DFT results

A (310)-oriented surface of Rh4KAs12 (No. 204) was studied in r²SCAN+rVV10, where its surface energy equals 1.20 J/m².

Within DFT-r2SCAN, a (114)-oriented surface of Sn7Be8ZrAs16 (No. 82) is found to have a surface energy of 0.86 J/m².

A (310)-oriented surface of Ta2ZnN4 (No. 227) was studied in DFT-r2SCAN, where its surface energy equals 1.76 J/m².

A (010)-oriented surface of Na2SiN2 (No. 72) was studied in DFT-r2SCAN, where its surface energy equals 0.71 J/m².

Within DFT-r2SCAN, a (01-15)-oriented surface of Nb2TiC2 (No. 166) is found to have a surface energy of 2.25 J/m².

Within DFT-r2SCAN, a (11-1)-oriented surface of HgCu2PbSeS3 (No. 8) (remark: perhaps lowered by a distortion) is found to have a surface energy of 0.28 J/m².

The (110) surface of CoPd3Si8 (Pm-3m) (no spin) was studied in DFT-PBEsol, where its surface energy equals 1.20 J/m².

A (10-10)-oriented surface of Ni9Ca5As7 (No. 174) (spin polarization neglected) was studied in DFT-r2SCAN, where its surface energy equals 0.69 J/m².

Within DFT-r2SCAN, a (331)-oriented surface of GaNi7Si16 (No. 225) (spin polarization neglected) is found to have a surface energy of 1.05 J/m².

Within DFT-r2SCAN, a (10-11)-oriented surface of Al10MgO16 (No. 160) (remark: may be polar) is found to have a surface energy of 1.76 J/m².

A (11-20)-oriented surface of Al3Pd4Si (No. 146) was studied in DFT-r2SCAN, where its surface energy equals 1.60 J/m².

Within DFT-r2SCAN, a (11-20)-oriented surface of Ta2MgN3 (No. 193) is found to have a surface energy of 2.38 J/m².

The (130) surface of Cs2Sb3Te6 (C2/m) was studied in r²SCAN+rVV10, where its surface energy equals 0.30 J/m².

Within DFT-r2SCAN, a (100)-oriented surface of OsNi (No. 123) (spin polarization neglected) is found to have a surface energy of 2.70 J/m².

The (121) surface of SrAl2SiO3N2 (P212121) was studied in DFT-r2SCAN (remark: may be polar), where its surface energy equals 1.56 J/m².

Within DFT-r2SCAN, a (11-20)-oriented surface of Au3Pd2Y3 (No. 189) is found to have a surface energy of 1.23 J/m².